crystal & space group & system & functional & remark & result \\
\hline
hexagonal La$_2$O$_3$ & P$\bar{3}$m1 & substitutional Ge impurity at the La site (Ge$_{La}$), spin state with total moment 0 μB for defect charge +1 and 1 μB for defect charge 0 & DD-r²SCAN & one charge is never the lowest (negative U); the host also self-traps holes; from an extrapolated curve; such barriers missed their lab check, and real ones can be far lower & non-radiative hole-capture barrier by Marcus theory, starting from charge state 0 0.93 eV \\
Si(111), with one CH3 on each top Si atom & - & one impact of a neutral 50 eV Ar atom, incident along the normal, aimed at a point 0.1 Å from the highest Si atom, on a line that passes 0.96 Å from H 2.3 Å above the top and 0.99 Å from H 2.3 Å above the top, slab at 0 K & PBEsol on r²SCAN geometries & not checked against measurements; a longer run might end differently; one trajectory, not a mean & long-term energy change, relaxed Ar-bearing slab and sputtered species at rest, relative to the intact slab plus the free Ar projectile 10.77 eV \\